Calculated properties

Calculations on C on O's site next to Sn on Hf's site in monoclinic HfO2 (P21/c) (on the O site with 3 Hf neighbours at a mean 2.08 Å, net spin 2 μB at charge 0 and 1 μB at charge -1, in a metastable form at charge -1) with HSE06 (remark: one charge is never the lowest (negative U); the spin is unsure; such barriers missed their lab check, and real ones can be far lower) yield a height of the crossing point above the initial-state minimum in the configuration coordinate diagram, electron capture at q = 0 of 0.53 eV and a nonradiative electron capture barrier in the Marcus approximation, charge state 0 before capture of 0.55 eV.